BEEF-vdW run on LaRhGa4SiGe in P4mm finished: density of states within about 0.4 eV of the Fermi level = 0.369 states/eV per atom, energy of mixing from LaRhGa4Si2 and LaRhGa4Ge2 in the P4/mmm structure = 1.509 meV/atom